Crystal, Space group, Case, Theory, Remark, Result
ZrMoSeTe₃, P3m1, -, hybrid DFT (HSE06), -, density of states N(E) averaged over approximately EF ± 0.4 eV 0.203 states/eV per atom
Hf2S, P63/mmc, "Cd substituting for Hf, 1 in 16", DFT (LDA), -, density of states N(E) averaged over approximately EF ± 0.4 eV 0.407 states/eV per atom
SrAu₂ZnSn, I4̄m2, "neutral vacant tin site, 25 atoms per supercell", hybrid DFT (HSE06), -, density of states N(E) averaged over approximately EF ± 0.4 eV 0.385 states/eV per atom
Sc₃PdGa₅, P6̄2m, "lead replacing gallium (12-fold site), 20% Pb doping", DFT (LDA), -, density of states N(E) averaged over approximately EF ± 0.4 eV 0.444 states/eV per atom
RhSn₂, I4/mcm, -, DFT-PBEsol, -, density of states N(E) averaged over approximately EF ± 0.4 eV 0.402 states/eV per atom
Mn4SnSb3, P-6m2, "Pb substituting for Sn, 1 in 4", DFT (r2SCAN), -, density of states N(E) averaged over approximately EF ± 0.4 eV 0.405 states/eV per atom; spin polarisation near the Fermi level 10.41 %; net spin magnetisation per cell 57.88 Bohr magnetons; maximum spin magnetic moment on a single atom 3.959 Bohr magnetons
Y₃RhAl₃Sn₂, P31m, -, MN15-L, -, density of states N(E) averaged over approximately EF ± 0.4 eV 0.322 states/eV per atom
NiRh₂S₄, I4₁/amd, "bismuth replacing nickel, substituted fraction x = 1/4", DFT-PBEsol, -, density of states N(E) averaged over approximately EF ± 0.4 eV 0.509 states/eV per atom
CaAg2Sn, Pmmn, -, hybrid DFT (HSE06), doubtful: it relaxed to a cell whose proportions differ from the given one's by over 8%, density of states N(E) averaged over approximately EF ± 0.4 eV 0.205 states/eV per atom
ZrNi₂Si₂, I4/mmm, "cadmium replacing zirconium, substituted fraction x = 1/5", hybrid DFT (HSE06), -, density of states N(E) averaged over approximately EF ± 0.4 eV 0.340 states/eV per atom
ScNbPd₁₄, P4/mmm, "neutral vacant palladium site (site 5 of 5), 32 atoms per supercell", DFT (r2SCAN), -, density of states N(E) averaged over approximately EF ± 0.4 eV 0.872 states/eV per atom
Sn5Ge7, P-4m2, -, DFT (r2SCAN), -, density of states N(E) averaged over approximately EF ± 0.4 eV 0.075 states/eV per atom